Simulation summary

Crystal & Space group & Method & Shear modulus (VRH average) [GPa] & Hill-averaged Young's modulus [GPa] & Isotropic Poisson ratio (VRH) & Polycrystalline longitudinal sound velocity [km s⁻¹] & Isotropic aggregate V$_S$ [km s⁻¹] & Elastic Debye temperature θ$_D$ [K] \\
\hline
thallium silver cadmium sulfide TlAgCdS$_2$ & #13 & PET-MAD-S 1.6 (machine-learned potential) & 7.61 & 20.36 & 0.338 & 2.243 & 1.109 & 124.7 \\